DFT results

r2SCAN run on Sc3Rh4Cu (space group R-3m) finished: a-axis lattice constant = 4.436 Å, unit-cell parameter c = 21.73 Å, ρ = 8.205 g/cm3, ⟨d_NN⟩ = 2.646 Å, minimum interatomic distance = 2.600 Å
EAM (force field) run on Pt₃AgCu₈(001) slab (space group C2/m), 6.4 Å thin film (remark: doubtful: the cells may differ in a second way, such as a distortion that only some of them made, so their differences needn't come from the stated change) finished: surface energy = 2.0 J/m2
LDA run on NiCu, film with its surfaces parallel to the (001) planes, t ≈ 12 Å, outermost Cu atoms replaced with Ag finished: electronic density of states near the Fermi level (within about 0.2 eV) = 1.435 states/eV per atom, spin polarization near the Fermi level = -37.26 %, largest on-site spin moment = 0.326 μB
r2SCAN run on HfTi2Pt2NiAl3 (space group Amm2) finished: avg. distance from Ti to its 11 NNs = 2.838 Å